Calculated properties

r2SCAN meta-GGA gives Y$_4$PdAl$_{12}$ (space group Im$\bar{3}$m) a N_4d(E$_F$) of Y in states/(eV·Y atom) of 0.39, a N_4d(E$_F$) of Pd in states/(eV·Pd atom) of 0.078 and a N_3p(E$_F$) of Al in states/(eV·Al atom) of 0.15.
r²SCAN+rVV10 predicts that Rb$_4$Pd$_3$Br$_{10}$ (space group I4/mmm) has a mean atoms-in-molecules (AIM) charge on Rb of 0.86 e, a mean atoms-in-molecules (AIM) charge on Pd of 0.55 e and a mean atoms-in-molecules (AIM) charge on Br of -0.51 e.
r2SCAN meta-GGA gives Ca$_2$RhIn$_8$ (space group P4/mmm) a N_3d(E$_F$) of Ca in states/(eV·Ca atom) of 0.37, a N_4d(E$_F$) of Rh in states/(eV·Rh atom) of 0.35, a N_5s(E$_F$) of In in states/(eV·In atom) of 0.073 and a N_5p(E$_F$) of In in states/(eV·In atom) of 0.28.
r²SCAN+rVV10 gives Sr2OBr2 (space group Ibam) an electron density-of-states effective mass of 0.37 m₀, an effective density of states at the conduction band edge at 300 K of 5.6e+18 per cm³, a spacing of the two lowest CBs of 1.31 eV, an effective mass of a hole (m*$_h$) of 4.4 m₀, a hole DOS mass m$_{dh}$ of 6.8 m₀ and a 300 K effective density of valence-band states N$_V$ of 4.4e+20 per cm³.
r2SCAN meta-GGA predicts that HfTiMnRh (space group P4mm) has a colour parameter L* of 78, a CIE a* of 1, a CIE 1976 b* coordinate of -3 and a colour coordinate C* (CIELAB) of 3.
r²SCAN+rVV10 gives RbLaSiSe$_4$ (space group P2$_1$/m) an E$_f$ of -1.51 eV atom⁻¹.
r2SCAN meta-GGA gives NbRh2Cu (space group P4/mmm) an ε″ (interband, 0.5 eV) of 14, an ε″ (interband, 0.75 eV) of 20, an ε″ (interband, 1 eV) of 25, an ε″ (interband, 1.25 eV) of 32, an ε″ (interband, 1.5 eV) of 41 and an ε″ (interband, 2 eV) of 43.
r2SCAN meta-GGA gives RhAsS (space group Pca2$_1$) a B/G ratio of 1.53, a speed of longitudinal sound waves of 6.39 km/s, a sound velocity v$_T$ (shear mode) of 3.78 km/s, a v$_m$ of 4.19 km/s, a θ$_D$ of 491 K and an amorphous limit of the lattice thermal conductivity of 1.2 W/mK.
r²SCAN+U predicts that NaMgTiCl6 (space group C2/c) has an electron density-of-states effective mass of 6.2 m₀, an effective density of states at the conduction band edge at 300 K of 3.9e+20 per cm³, a splitting between the lowest CB and the next like-spin CB of 0.00 eV, a separation between E$_c$↑ and E$_c$↓ of 0.65 eV, an effective mass of a hole (m*$_h$) of 8.1 m₀ and a hole DOS mass m$_{dh}$ of 4.3 m₀.
r2SCAN meta-GGA predicts that Ag$_3$P$_{11}$ (space group Cm) has a B/G ratio of 1.63, a speed of longitudinal sound waves of 5.29 km/s, a sound velocity v$_T$ (shear mode) of 3.08 km/s, a v$_m$ of 3.41 km/s, a θ$_D$ of 371 K and an amorphous limit of the lattice thermal conductivity of 0.85 W/mK.
r²SCAN+U+rVV10 predicts that TlMnBr4 (space group P-1) has an average QTAIM atomic volume of Tl of 32.9 Å^3, an average QTAIM atomic volume of Mn of 11.1 Å^3 and an average QTAIM atomic volume of Br of 34.1 Å^3.
HSE06 hybrid DFT gives Cu$_3$(PO$_4$)$_2$ (space group P$\bar{1}$) a calculated VBM–CBM gap of 3.76 eV.